Relaxed structures from a DFT study of In on Si's site in free-standing monolayer WSi2N4

They can include metastable forms and reference structures, such as a clean host or a free molecule. Learned potentials proposed many of the starting structures, and made any amorphous part.

A slab (InN144Si71W36, charge +2, net moment 1 μB), relaxed in r2SCAN+rVV10:
252
Lattice="17.354 0 0 -8.677 15.029 0 0 0 23" pbc="T T F"
N 7.228 0.836 7.942
N 10.125 0.836 7.939
N 5.781 3.34 7.941
N 8.677 3.34 7.934
N 11.572 3.34 7.944
N 4.336 5.842 7.942
N 7.23 5.845 7.933
N 10.123 5.845 7.931
N 13.017 5.842 7.942
N -2.892 8.347 7.939
N 0 8.346 7.944
N 2.891 8.347 7.942
N 5.784 8.35 7.933
N 11.569 8.35 7.936
N 8.677 8.35 7.931
N -4.34 10.856 7.94
N -1.447 10.854 7.942
N 1.446 10.854 7.94
N 4.34 10.856 7.94
N 7.232 10.858 7.944
N 10.122 10.858 7.941
N -2.896 13.361 7.943
N 0 13.36 7.94
N 2.895 13.361 7.946
N 1.446 0.835 7.959
N 4.333 0.837 7.953
N 13.02 0.837 7.953
N 15.908 0.835 7.961
N 0 3.34 7.959
N 2.888 3.338 7.961
N 14.465 3.338 7.958
N -1.445 5.84 7.955
N 1.445 5.84 7.952
N -5.789 13.363 7.955
N 5.788 13.363 7.952
N 8.677 13.364 7.959
Si 0 1.67 8.435
Si 2.889 1.669 8.441
Si 5.782 1.671 8.421
Si 8.677 1.67 8.412
Si 11.571 1.67 8.421
Si 14.464 1.67 8.441
Si -1.445 4.172 8.442
Si 1.444 4.173 8.441
Si 4.336 4.174 8.425
Si 7.229 4.175 8.411
Si 10.124 4.175 8.411
Si 13.018 4.174 8.425
Si -2.892 6.678 8.421
Si 0 6.677 8.428
Si 2.891 6.677 8.421
Si 5.784 6.679 8.411
Si 8.677 6.68 8.407
Si 11.569 6.679 8.411
Si -4.338 9.185 8.412
Si -1.446 9.183 8.418
Si 1.445 9.184 8.418
Si 4.339 9.185 8.412
Si 7.231 9.185 8.411
Si 10.122 9.186 8.411
Si -5.786 11.691 8.421
Si -2.894 11.691 8.418
Si 0 11.69 8.417
Si 2.893 11.69 8.418
Si 5.785 11.692 8.421
Si 8.677 11.693 8.425
Si -7.233 14.198 8.442
Si -4.341 14.196 8.428
Si -1.448 14.194 8.418
Si 1.447 14.195 8.418
Si 4.341 14.196 8.428
Si 7.232 14.197 8.441
N 0.004 1.671 10.176
N 2.888 1.664 10.185
N 5.78 1.673 10.164
N 8.681 1.67 10.154
N 11.57 1.666 10.164
N 14.462 1.672 10.185
N -1.445 4.168 10.186
N 1.44 4.176 10.185
N 4.338 4.174 10.168
N 7.229 4.173 10.153
N 10.121 4.179 10.153
N 13.023 4.174 10.168
N -2.894 6.681 10.163
N 0.004 6.68 10.171
N 2.89 6.674 10.164
N 5.782 6.681 10.153
N 8.68 6.681 10.15
N 11.567 6.675 10.153
N -4.334 9.186 10.154
N -1.447 9.181 10.16
N 1.442 9.188 10.16
N 4.341 9.186 10.154
N 7.231 9.181 10.153
N 10.119 9.188 10.153
N -5.787 11.688 10.163
N -2.895 11.693 10.16
N 0.003 11.69 10.16
N 2.89 11.686 10.16
N 5.782 11.694 10.164
N 8.681 11.695 10.168
N -7.235 14.201 10.186
N -4.336 14.196 10.171
N -1.448 14.19 10.16
N 1.443 14.196 10.16
N 4.343 14.196 10.171
N 7.23 14.194 10.185
W -0.003 0.012 11.439
W 5.789 0.001 11.41
W 8.674 0 11.404
W 14.46 0 11.429
W -1.437 2.497 11.439
W 1.439 2.502 11.439
W 4.337 2.504 11.418
W 7.234 2.505 11.399
W 10.122 2.509 11.399
W 13.012 2.504 11.418
W -2.89 5.014 11.418
W -0.002 5.016 11.429
W 2.892 5.009 11.418
W 5.785 5.011 11.403
W 8.674 5.012 11.397
W 11.57 5.007 11.403
W -1.447 7.515 11.41
W 1.449 7.519 11.41
W 4.339 7.517 11.399
W 7.232 7.512 11.397
W 10.124 7.516 11.397
W 13.01 7.517 11.399
W -2.891 10.021 11.404
W -0.002 10.021 11.407
W 2.892 10.018 11.404
W 5.787 10.018 11.399
W 8.674 10.021 11.403
W 11.569 10.014 11.399
W -7.227 12.526 11.418
W -4.339 12.523 11.41
W -1.445 12.522 11.407
W 1.447 12.526 11.407
W 4.334 12.523 11.41
W 7.229 12.522 11.418
W -5.78 15.024 11.429
W 2.89 15.027 11.41
N 0.005 1.671 12.634
N 5.797 1.677 12.647
N 8.68 1.675 12.644
N 11.553 1.67 12.647
N 7.232 4.174 12.645
N 10.117 4.18 12.645
N -2.907 6.694 12.648
N 2.902 6.687 12.647
N 5.785 6.684 12.645
N 8.68 6.681 12.643
N 11.564 6.677 12.645
N -4.338 9.184 12.644
N 4.345 9.184 12.644
N 7.23 9.177 12.645
N 10.119 9.184 12.644
N -5.782 11.67 12.647
N 5.778 11.677 12.647
N 2.899 1.661 12.68
N 14.451 1.668 12.68
N -1.447 4.18 12.68
N 1.442 4.188 12.68
N 4.347 4.179 12.656
N 13.014 4.179 12.656
N 0.004 6.692 12.662
N -1.449 9.184 12.653
N 1.445 9.191 12.653
N -2.893 11.689 12.653
N 0.003 11.69 12.654
N 2.889 11.683 12.653
N 8.681 11.685 12.656
N -7.226 14.194 12.68
N -4.325 14.19 12.662
N -1.444 14.19 12.653
N 1.44 14.197 12.653
N 4.333 14.19 12.662
N 7.221 14.186 12.68
Si 2.953 1.645 14.436
Si 14.4 1.645 14.437
Si 5.818 1.673 14.391
Si 8.677 1.673 14.388
Si 11.535 1.672 14.391
Si -1.455 4.24 14.436
Si 1.454 4.241 14.437
Si 4.339 4.175 14.404
Si 7.233 4.179 14.389
Si 10.12 4.179 14.389
Si 13.015 4.175 14.403
Si -2.912 6.709 14.391
Si 0 6.702 14.412
Si 2.911 6.708 14.391
Si 5.789 6.68 14.389
Si 8.677 6.68 14.387
Si 11.564 6.679 14.389
Si -4.341 9.183 14.388
Si -1.448 9.191 14.399
Si 1.447 9.192 14.399
Si 4.341 9.183 14.388
Si 7.233 9.18 14.389
Si 10.12 9.181 14.389
Si -5.77 11.659 14.391
Si -2.888 11.685 14.399
Si 0 11.69 14.399
Si 2.887 11.684 14.399
Si 5.769 11.659 14.391
Si 8.677 11.689 14.403
Si -7.179 14.155 14.436
Si -4.319 14.183 14.412
Si -1.44 14.192 14.399
Si 1.439 14.193 14.399
Si 4.319 14.183 14.412
Si 7.178 14.154 14.437
N 4.417 0.826 14.874
N 7.251 0.833 14.868
N 10.103 0.833 14.871
N 12.936 0.825 14.874
In 0 1.67 14.866
N 2.897 3.343 14.883
N 5.795 3.344 14.868
N 8.677 3.343 14.863
N 11.559 3.344 14.865
N 14.456 3.343 14.885
N 7.234 5.847 14.863
N 10.119 5.847 14.866
N -1.478 5.918 14.872
N 1.477 5.918 14.874
N 4.346 5.852 14.867
N 13.007 5.852 14.867
N 5.787 8.348 14.864
N 8.677 8.346 14.865
N 11.566 8.348 14.862
N -2.901 8.368 14.871
N 0 8.372 14.878
N 2.9 8.368 14.868
N -4.327 10.838 14.87
N 4.326 10.838 14.87
N 7.229 10.844 14.865
N 10.125 10.844 14.868
N -1.443 10.856 14.873
N 1.443 10.856 14.875
N -5.737 13.296 14.872
N -2.874 13.348 14.878
N 2.873 13.349 14.876
N 5.736 13.295 14.875
N 0 13.356 14.875
N 8.677 13.353 14.885
N 1.734 0.669 15.069
N 15.62 0.669 15.067
N 0 3.673 15.069

A slab (InN144Si71W36, charge +1), relaxed in r2SCAN+rVV10:
252
Lattice="17.354 0 0 -8.677 15.029 0 0 0 23" pbc="T T F"
N 4.333 0.837 7.949
N 7.228 0.836 7.936
N 10.125 0.836 7.936
N 13.02 0.837 7.949
N 5.781 3.34 7.938
N 8.677 3.34 7.93
N 11.573 3.34 7.938
N -1.445 5.84 7.949
N 1.445 5.84 7.949
N 4.336 5.842 7.938
N 7.23 5.845 7.927
N 10.124 5.845 7.927
N 13.017 5.842 7.938
N -2.892 8.347 7.936
N 0 8.346 7.94
N 2.891 8.347 7.936
N 5.784 8.35 7.93
N 11.569 8.35 7.93
N 8.677 8.351 7.927
N -4.34 10.856 7.936
N -1.447 10.854 7.936
N 1.446 10.854 7.936
N 4.34 10.856 7.936
N 7.232 10.858 7.938
N 10.121 10.858 7.938
N -5.788 13.363 7.949
N -2.896 13.361 7.94
N 0 13.36 7.936
N 2.895 13.361 7.94
N 5.788 13.363 7.949
N 1.446 0.835 7.955
N 15.908 0.835 7.955
N 0 3.34 7.955
N 2.888 3.338 7.955
N 14.465 3.338 7.955
N 8.677 13.364 7.955
Si 0 1.67 8.438
Si 2.889 1.67 8.445
Si 5.782 1.67 8.425
Si 8.677 1.67 8.416
Si 11.572 1.67 8.425
Si 14.465 1.67 8.445
Si -1.444 4.172 8.445
Si 1.444 4.172 8.445
Si 4.335 4.173 8.429
Si 7.23 4.175 8.415
Si 10.124 4.175 8.415
Si 13.018 4.173 8.429
Si -2.892 6.678 8.425
Si 0 6.677 8.432
Si 2.891 6.678 8.425
Si 5.784 6.679 8.415
Si 8.677 6.68 8.411
Si 11.57 6.679 8.415
Si -4.339 9.185 8.416
Si -1.446 9.183 8.421
Si 1.446 9.183 8.421
Si 4.338 9.185 8.416
Si 7.231 9.186 8.415
Si 10.122 9.186 8.415
Si -5.786 11.692 8.425
Si -2.894 11.69 8.421
Si 0 11.69 8.42
Si 2.893 11.69 8.421
Si 5.786 11.692 8.425
Si 8.677 11.693 8.429
Si -7.232 14.197 8.445
Si -4.341 14.196 8.432
Si -1.448 14.195 8.421
Si 1.447 14.195 8.421
Si 4.341 14.196 8.432
Si 7.232 14.197 8.445
N 8.677 6.68 10.149
N 0 1.67 10.174
N 2.889 1.668 10.185
N 5.782 1.67 10.163
N 8.677 1.669 10.153
N 11.571 1.67 10.163
N 14.464 1.668 10.185
N -1.443 4.173 10.185
N 1.443 4.173 10.185
N 4.334 4.173 10.168
N 7.23 4.176 10.153
N 10.124 4.176 10.153
N 13.019 4.173 10.168
N -2.891 6.678 10.163
N 0 6.679 10.17
N 2.891 6.678 10.163
N 5.785 6.678 10.153
N 11.569 6.678 10.153
N -4.338 9.185 10.153
N -1.446 9.185 10.159
N 1.445 9.185 10.159
N 4.337 9.185 10.153
N 7.232 9.185 10.153
N 10.121 9.185 10.153
N -5.786 11.692 10.163
N -2.892 11.69 10.159
N 0 11.69 10.159
N 2.891 11.69 10.159
N 5.785 11.692 10.163
N 8.677 11.694 10.168
N -7.231 14.198 10.185
N -4.34 14.195 10.171
N -1.447 14.194 10.159
N 1.446 14.194 10.159
N 4.339 14.195 10.17
N 7.231 14.198 10.185
W 0 0.01 11.437
W 5.787 0 11.409
W 8.677 0 11.403
W 11.566 0 11.409
W -1.438 2.5 11.437
W 1.437 2.5 11.437
W 4.339 2.503 11.418
W 7.233 2.507 11.398
W 10.12 2.507 11.398
W 13.014 2.503 11.418
W -2.891 5.012 11.418
W 0 5.014 11.428
W 2.891 5.012 11.418
W 5.784 5.01 11.402
W 8.677 5.011 11.396
W 11.57 5.01 11.402
W -1.447 7.518 11.409
W 1.447 7.518 11.409
W 4.341 7.516 11.398
W 7.232 7.514 11.396
W 10.122 7.514 11.396
W 13.012 7.516 11.398
W -2.892 10.02 11.403
W 0 10.021 11.406
W 2.892 10.02 11.403
W 5.785 10.016 11.398
W 8.677 10.02 11.402
W 11.569 10.016 11.398
W -7.229 12.525 11.418
W -4.337 12.522 11.409
W -1.445 12.524 11.406
W 1.445 12.524 11.406
W 4.336 12.522 11.409
W 7.228 12.525 11.418
W -5.781 15.027 11.428
W 5.781 15.027 11.428
N 0 1.67 12.627
N 5.8 1.674 12.646
N 8.677 1.674 12.643
N 11.554 1.674 12.646
N 7.234 4.178 12.643
N 10.12 4.178 12.643
N -2.904 6.691 12.646
N 2.903 6.691 12.646
N 5.788 6.681 12.643
N 8.677 6.68 12.642
N 11.566 6.681 12.643
N -4.342 9.183 12.643
N 4.342 9.183 12.643
N 7.231 9.181 12.643
N 10.122 9.181 12.643
N -5.781 11.674 12.646
N 5.78 11.674 12.646
N 2.899 1.665 12.679
N 14.455 1.665 12.679
N -1.445 4.184 12.679
N 1.445 4.184 12.679
N 4.343 4.178 12.655
N 13.01 4.178 12.655
N 0 6.692 12.66
N -1.448 9.188 12.652
N 1.448 9.188 12.652
N -2.89 11.686 12.652
N 0 11.69 12.652
N 2.89 11.686 12.652
N 8.677 11.684 12.655
N -7.223 14.191 12.68
N -4.328 14.188 12.66
N -1.443 14.194 12.652
N 1.442 14.194 12.652
N 4.328 14.188 12.66
N 7.222 14.191 12.679
Si 2.953 1.644 14.433
Si 14.401 1.644 14.433
Si 5.818 1.672 14.386
Si 8.677 1.673 14.383
Si 11.535 1.672 14.386
Si -1.454 4.24 14.433
Si 1.454 4.24 14.433
Si 4.338 4.175 14.398
Si 7.233 4.179 14.383
Si 10.121 4.179 14.383
Si 13.015 4.175 14.398
Si -2.911 6.708 14.386
Si 0 6.702 14.406
Si 2.911 6.708 14.386
Si 5.789 6.68 14.383
Si 8.677 6.68 14.382
Si 11.565 6.68 14.384
Si -4.341 9.183 14.383
Si -1.448 9.192 14.393
Si 1.448 9.192 14.393
Si 4.341 9.183 14.383
Si 7.233 9.181 14.384
Si 10.121 9.181 14.384
Si -5.769 11.659 14.386
Si -2.887 11.685 14.393
Si 0 11.69 14.393
Si 2.887 11.685 14.393
Si 5.769 11.659 14.386
Si 8.677 11.69 14.398
Si -7.178 14.155 14.433
Si -4.319 14.183 14.407
Si -1.44 14.192 14.393
Si 1.439 14.192 14.393
Si 4.319 14.183 14.406
Si 7.178 14.155 14.433
In 0 1.67 14.83
N 4.418 0.825 14.876
N 7.251 0.833 14.872
N 10.103 0.833 14.872
N 12.936 0.825 14.876
N 2.897 3.343 14.887
N 5.795 3.344 14.869
N 8.677 3.343 14.866
N 11.559 3.344 14.869
N 14.456 3.343 14.887
N 7.234 5.847 14.867
N 10.12 5.847 14.867
N -1.477 5.919 14.876
N 1.477 5.919 14.876
N 4.347 5.852 14.869
N 13.007 5.852 14.869
N 5.787 8.348 14.866
N 8.677 8.346 14.867
N 11.566 8.348 14.866
N -2.901 8.368 14.872
N 0 8.372 14.88
N 2.901 8.368 14.872
N -4.327 10.838 14.872
N 4.326 10.838 14.872
N 7.229 10.844 14.869
N 10.125 10.844 14.869
N -1.443 10.856 14.877
N 1.443 10.856 14.877
N -5.736 13.296 14.876
N -2.873 13.348 14.88
N 2.873 13.348 14.88
N 5.736 13.296 14.876
N 0 13.356 14.877
N 8.677 13.354 14.887
N 1.734 0.669 15.073
N 15.62 0.669 15.073
N 0 3.672 15.072

A slab (InN144Si71W36, charge +1, net moment 2 μB), relaxed in r2SCAN+rVV10:
252
Lattice="17.354 0 0 -8.677 15.029 0 0 0 23" pbc="T T F"
N 4.334 0.836 7.942
N 7.228 0.835 7.931
N 10.125 0.835 7.933
N 13.019 0.836 7.943
N 15.908 0.835 7.949
N 0 3.34 7.948
N 2.888 3.338 7.948
N 5.781 3.34 7.935
N 8.677 3.34 7.925
N 11.572 3.339 7.933
N -1.445 5.841 7.943
N 1.445 5.84 7.945
N 4.336 5.842 7.932
N 7.23 5.844 7.923
N 10.124 5.844 7.925
N 13.017 5.842 7.933
N -2.892 8.348 7.933
N 0 8.346 7.935
N 2.891 8.348 7.931
N 5.784 8.35 7.927
N 11.569 8.35 7.925
N 8.677 8.35 7.922
N -4.34 10.856 7.93
N -1.447 10.854 7.932
N 1.446 10.854 7.934
N 4.339 10.856 7.931
N 7.232 10.857 7.933
N 10.122 10.857 7.935
N -5.788 13.363 7.943
N -2.895 13.361 7.937
N 0 13.36 7.932
N 2.895 13.361 7.936
N 5.787 13.363 7.945
N 8.677 13.364 7.948
N 1.446 0.835 7.951
N 14.465 3.338 7.951
Si -0.001 1.67 8.433
Si 2.89 1.67 8.438
Si 5.782 1.67 8.42
Si 8.676 1.67 8.412
Si 11.572 1.67 8.421
Si 14.464 1.669 8.439
Si -1.444 4.173 8.439
Si 1.444 4.172 8.439
Si 4.335 4.174 8.424
Si 7.23 4.175 8.41
Si 10.124 4.174 8.41
Si 13.018 4.174 8.424
Si -2.891 6.677 8.42
Si -0.001 6.677 8.427
Si 2.891 6.678 8.42
Si 5.784 6.678 8.41
Si 8.676 6.68 8.407
Si 11.57 6.679 8.41
Si -4.339 9.185 8.412
Si -1.446 9.183 8.417
Si 1.446 9.183 8.418
Si 4.338 9.185 8.412
Si 7.231 9.186 8.41
Si 10.122 9.185 8.41
Si -5.786 11.692 8.42
Si -2.894 11.69 8.417
Si -0.001 11.69 8.417
Si 2.893 11.69 8.418
Si 5.785 11.691 8.42
Si 8.676 11.693 8.424
Si -7.232 14.197 8.439
Si -4.342 14.196 8.427
Si -1.447 14.195 8.417
Si 1.447 14.194 8.418
Si 4.34 14.196 8.427
Si 7.232 14.197 8.439
N 8.674 1.672 10.149
N 7.233 4.178 10.148
N 10.123 4.172 10.148
N 5.784 6.674 10.148
N 8.674 6.682 10.145
N 11.572 6.68 10.148
N -4.341 9.187 10.149
N 4.334 9.187 10.149
N 7.236 9.186 10.148
N 10.121 9.181 10.148
N -0.004 1.673 10.168
N 2.894 1.67 10.177
N 5.782 1.666 10.158
N 11.575 1.672 10.158
N 14.463 1.664 10.178
N -1.44 4.175 10.178
N 1.443 4.169 10.179
N 4.332 4.176 10.162
N 13.016 4.175 10.162
N -2.892 6.674 10.158
N -0.003 6.681 10.165
N 2.894 6.679 10.158
N -1.442 9.186 10.156
N 1.445 9.181 10.156
N -5.782 11.693 10.158
N -2.893 11.686 10.155
N -0.003 11.692 10.156
N 2.895 11.692 10.156
N 5.785 11.688 10.158
N 8.673 11.696 10.162
N -7.232 14.193 10.177
N -4.344 14.198 10.165
N -1.443 14.195 10.156
N 1.446 14.19 10.156
N 4.336 14.198 10.166
N 7.235 14.199 10.179
W 0.003 0.011 11.433
W 2.892 0 11.426
W 8.679 0.001 11.402
W 11.565 0.001 11.408
W -1.441 2.501 11.433
W 1.438 2.497 11.433
W 4.341 2.506 11.415
W 7.231 2.508 11.396
W 10.121 2.505 11.397
W 13.017 2.506 11.416
W -2.892 5.008 11.415
W 0.001 5.015 11.426
W 2.889 5.012 11.415
W 5.785 5.007 11.4
W 8.679 5.012 11.395
W 11.567 5.01 11.401
W -4.34 7.517 11.396
W -1.449 7.517 11.408
W 1.447 7.514 11.408
W 4.343 7.517 11.396
W 7.23 7.515 11.395
W 10.122 7.512 11.395
W -2.892 10.017 11.402
W 0.001 10.022 11.405
W 2.89 10.02 11.402
W 5.785 10.015 11.396
W 8.679 10.021 11.4
W 11.566 10.018 11.396
W -7.23 12.522 11.415
W -4.336 12.524 11.407
W -1.448 12.525 11.405
W 1.445 12.522 11.405
W 4.339 12.524 11.408
W 7.227 12.525 11.415
W -2.89 15.027 11.408
W 5.781 15.026 11.426
N -0.004 1.673 12.63
N 5.799 1.671 12.648
N 8.674 1.677 12.644
N 11.558 1.676 12.648
N 7.237 4.179 12.645
N 10.119 4.174 12.645
N -2.905 6.686 12.648
N 2.907 6.692 12.648
N 5.788 6.677 12.644
N 8.674 6.682 12.643
N 11.569 6.683 12.644
N -4.345 9.185 12.644
N 4.339 9.185 12.644
N 7.235 9.182 12.644
N 10.121 9.177 12.644
N -5.778 11.676 12.648
N 5.78 11.67 12.648
N 2.902 1.667 12.681
N 14.455 1.661 12.682
N -1.441 4.184 12.681
N 1.444 4.178 12.681
N 4.34 4.181 12.656
N 13.007 4.18 12.657
N -0.004 6.693 12.662
N -1.445 9.189 12.653
N 1.447 9.184 12.653
N -2.892 11.683 12.653
N -0.003 11.692 12.654
N 2.894 11.688 12.653
N 8.673 11.686 12.656
N -7.225 14.187 12.681
N -4.333 14.192 12.662
N -1.44 14.196 12.653
N 1.442 14.191 12.654
N 4.326 14.192 12.662
N 7.228 14.193 12.681
Si 2.953 1.644 14.434
Si 14.401 1.643 14.435
Si 5.818 1.671 14.387
Si 8.676 1.673 14.384
Si 11.536 1.672 14.388
Si -1.454 4.24 14.434
Si 1.453 4.239 14.434
Si 4.338 4.175 14.399
Si 7.233 4.179 14.385
Si 10.121 4.178 14.385
Si 13.015 4.175 14.399
Si -2.911 6.708 14.387
Si -0.001 6.702 14.408
Si 2.911 6.708 14.387
Si 5.789 6.679 14.384
Si 8.676 6.68 14.382
Si 11.565 6.68 14.384
Si -4.342 9.184 14.384
Si -1.448 9.192 14.394
Si 1.447 9.191 14.394
Si 4.34 9.184 14.384
Si 7.233 9.181 14.384
Si 10.12 9.18 14.384
Si -5.769 11.66 14.387
Si -2.888 11.685 14.394
Si -0.001 11.69 14.395
Si 2.887 11.685 14.395
Si 5.769 11.659 14.388
Si 8.676 11.69 14.399
Si -7.179 14.155 14.434
Si -4.32 14.184 14.408
Si -1.44 14.192 14.395
Si 1.439 14.192 14.395
Si 4.318 14.184 14.409
Si 7.178 14.156 14.434
In -0.001 1.67 14.823
N 4.418 0.825 14.879
N 7.251 0.833 14.874
N 10.102 0.833 14.872
N 12.935 0.825 14.88
N 2.898 3.343 14.889
N 5.795 3.344 14.868
N 8.677 3.343 14.867
N 11.559 3.343 14.871
N 14.455 3.343 14.888
N 7.234 5.847 14.868
N 10.119 5.847 14.866
N -1.478 5.919 14.878
N 1.477 5.919 14.876
N 4.347 5.852 14.87
N 13.007 5.852 14.871
N 5.787 8.348 14.864
N 8.677 8.345 14.868
N 11.566 8.348 14.866
N -2.901 8.369 14.871
N 0 8.372 14.881
N 2.9 8.368 14.873
N -4.327 10.838 14.873
N 4.326 10.838 14.874
N 7.229 10.844 14.87
N 10.125 10.844 14.868
N -1.443 10.856 14.878
N 1.443 10.856 14.876
N -5.736 13.295 14.878
N -2.873 13.348 14.879
N 2.872 13.348 14.882
N 5.735 13.295 14.877
N 0 13.356 14.879
N 8.677 13.353 14.889
N 1.733 0.669 15.073
N 15.619 0.669 15.078
N 0 3.673 15.076

A slab (InN144Si71W36, net moment 1 μB), relaxed in r2SCAN+rVV10:
252
Lattice="17.354 0 0 -8.677 15.029 0 0 0 23" pbc="T T F"
N 1.45 0.833 7.414
N 4.337 0.836 7.425
N 7.229 0.836 7.417
N 10.124 0.836 7.417
N 13.017 0.836 7.425
N 15.904 0.833 7.414
N 0 3.345 7.414
N 2.889 3.338 7.429
N 5.782 3.34 7.421
N 8.677 3.341 7.415
N 11.572 3.34 7.421
N 14.465 3.338 7.429
N -1.446 5.843 7.425
N 1.446 5.843 7.425
N 4.337 5.842 7.421
N 7.23 5.845 7.412
N 10.123 5.845 7.412
N 13.017 5.842 7.421
N -2.892 8.348 7.417
N 0 8.348 7.417
N 2.892 8.348 7.417
N 5.785 8.349 7.414
N 11.569 8.349 7.414
N 8.677 8.35 7.412
N -4.34 10.855 7.417
N -1.447 10.854 7.415
N 1.446 10.854 7.415
N 4.34 10.855 7.417
N 7.232 10.857 7.421
N 10.122 10.857 7.421
N -5.786 13.361 7.425
N -2.894 13.36 7.417
N 0 13.36 7.415
N 2.893 13.36 7.417
N 5.786 13.361 7.425
N 8.677 13.363 7.429
Si 0 1.67 7.893
Si 2.89 1.669 7.923
Si 5.783 1.67 7.913
Si 8.677 1.67 7.907
Si 11.571 1.67 7.913
Si 14.464 1.669 7.923
Si -1.444 4.174 7.923
Si 1.443 4.174 7.923
Si 4.335 4.173 7.917
Si 7.23 4.175 7.907
Si 10.124 4.175 7.907
Si 13.018 4.173 7.917
Si -2.892 6.679 7.913
Si 0 6.679 7.916
Si 2.891 6.679 7.913
Si 5.784 6.679 7.907
Si 8.677 6.68 7.905
Si 11.569 6.679 7.907
Si -4.339 9.184 7.907
Si -1.446 9.184 7.909
Si 1.446 9.184 7.909
Si 4.339 9.184 7.907
Si 7.231 9.185 7.907
Si 10.122 9.185 7.907
Si -5.786 11.691 7.913
Si -2.893 11.69 7.909
Si 0 11.689 7.908
Si 2.892 11.69 7.909
Si 5.785 11.691 7.913
Si 8.677 11.693 7.917
Si -7.231 14.197 7.923
Si -4.339 14.195 7.916
Si -1.447 14.194 7.909
Si 1.446 14.194 7.909
Si 4.339 14.195 7.915
Si 7.23 14.197 7.923
N 0 1.67 9.617
N 5.784 1.669 9.648
N 8.677 1.669 9.64
N 11.57 1.669 9.648
N 7.229 4.176 9.641
N 10.125 4.176 9.641
N -2.891 6.68 9.648
N 0 6.684 9.65
N 2.891 6.68 9.648
N 5.784 6.678 9.641
N 8.677 6.68 9.639
N 11.569 6.678 9.641
N -4.338 9.185 9.641
N -1.446 9.187 9.643
N 1.445 9.187 9.643
N 4.337 9.185 9.64
N 7.232 9.186 9.641
N 10.122 9.186 9.641
N -5.784 11.691 9.648
N -2.89 11.689 9.643
N 0 11.689 9.643
N 2.89 11.689 9.643
N 5.784 11.691 9.648
N -4.335 14.192 9.65
N -1.445 14.193 9.643
N 1.444 14.193 9.643
N 4.335 14.192 9.649
N 2.893 1.666 9.66
N 14.461 1.665 9.66
N -1.443 4.178 9.66
N 1.442 4.178 9.66
N 4.332 4.171 9.653
N 13.022 4.171 9.653
N 8.677 11.697 9.653
N -7.227 14.196 9.66
N 7.226 14.196 9.66
W 0 0.022 10.909
W 8.677 -0.001 10.891
W -1.427 2.494 10.909
W 1.427 2.494 10.909
W 4.338 2.498 10.901
W 7.233 2.506 10.888
W 10.121 2.506 10.888
W 13.015 2.498 10.901
W -2.886 5.014 10.901
W 0 5.019 10.905
W 2.886 5.014 10.901
W 5.78 5.008 10.892
W 8.677 5.01 10.888
W 11.573 5.008 10.892
W -4.341 7.517 10.888
W -1.446 7.519 10.894
W 1.446 7.519 10.895
W 4.34 7.517 10.888
W 7.231 7.515 10.888
W 10.123 7.515 10.888
W -5.784 10.017 10.888
W -2.891 10.02 10.891
W 0 10.021 10.893
W 2.891 10.02 10.891
W 5.784 10.017 10.888
W 8.677 10.024 10.892
W -7.225 12.528 10.901
W -4.335 12.522 10.894
W -1.445 12.524 10.893
W 1.444 12.523 10.893
W 4.334 12.522 10.894
W 7.224 12.528 10.901
W -5.777 15.025 10.905
W -2.889 15.027 10.894
W 2.888 15.027 10.894
W 5.777 15.025 10.904
N 0 1.67 12.038
N 5.795 1.671 12.134
N 8.677 1.672 12.136
N 11.558 1.671 12.134
N 4.336 4.173 12.143
N 7.232 4.176 12.136
N 10.122 4.176 12.136
N 13.018 4.173 12.142
N -2.899 6.688 12.134
N 0 6.691 12.143
N 2.899 6.688 12.134
N 5.786 6.68 12.136
N 8.677 6.68 12.136
N 11.568 6.68 12.136
N -4.34 9.184 12.136
N -1.447 9.188 12.142
N 1.447 9.188 12.142
N 4.34 9.184 12.136
N 7.231 9.183 12.136
N 10.123 9.183 12.136
N -5.781 11.68 12.134
N -2.89 11.687 12.142
N 0 11.689 12.142
N 2.889 11.687 12.141
N 5.78 11.68 12.134
N 8.677 11.693 12.142
N -4.329 14.189 12.143
N -1.443 14.193 12.142
N 1.443 14.193 12.141
N 4.329 14.189 12.143
N 2.891 1.661 12.151
N 14.462 1.661 12.151
N -1.437 4.179 12.151
N 1.437 4.179 12.151
N -7.223 14.2 12.151
N 7.223 14.2 12.151
Si 2.875 1.651 13.908
Si 5.792 1.67 13.874
Si 8.677 1.671 13.873
Si 11.561 1.67 13.873
Si 14.479 1.651 13.909
Si -1.421 4.169 13.908
Si 1.421 4.17 13.909
Si 4.327 4.169 13.884
Si 7.229 4.176 13.873
Si 10.125 4.176 13.873
Si 13.026 4.169 13.884
Si -2.896 6.687 13.874
Si 0 6.677 13.889
Si 2.896 6.687 13.874
Si 5.785 6.678 13.873
Si 8.677 6.68 13.872
Si 11.569 6.678 13.873
Si -4.34 9.184 13.873
Si -1.446 9.185 13.88
Si 1.446 9.185 13.88
Si 4.339 9.184 13.873
Si 7.232 9.185 13.873
Si 10.121 9.185 13.873
Si -5.781 11.683 13.873
Si -2.892 11.689 13.88
Si 0 11.69 13.88
Si 2.892 11.69 13.879
Si 5.78 11.683 13.873
Si 8.677 11.702 13.884
Si -7.223 14.219 13.909
Si -4.341 14.196 13.889
Si -1.446 14.194 13.88
Si 1.446 14.194 13.879
Si 4.34 14.196 13.889
Si 7.223 14.219 13.909
N 4.373 0.837 14.355
N 7.239 0.836 14.363
N 10.115 0.836 14.363
N 12.981 0.837 14.355
N 2.891 3.339 14.376
N 5.788 3.342 14.362
N 8.677 3.342 14.361
N 11.566 3.342 14.362
N 14.463 3.339 14.376
N 4.342 5.846 14.362
N 7.232 5.846 14.363
N 10.121 5.846 14.363
N 13.012 5.846 14.362
N -1.465 5.873 14.355
N 1.465 5.874 14.355
N 5.786 8.349 14.361
N 8.677 8.348 14.363
N 11.567 8.349 14.361
N -2.898 8.357 14.363
N 0 8.356 14.369
N 2.897 8.357 14.363
N -4.335 10.847 14.363
N 4.335 10.847 14.363
N -1.446 10.855 14.369
N 1.445 10.855 14.369
N 7.231 10.851 14.361
N 10.122 10.851 14.361
N -5.769 13.329 14.355
N 5.769 13.329 14.355
N -2.887 13.356 14.369
N 0 13.359 14.369
N 2.886 13.356 14.369
N 8.677 13.361 14.376
N 1.596 0.749 14.509
N 15.757 0.749 14.51
N 0 3.514 14.51
In 0 1.67 15.588
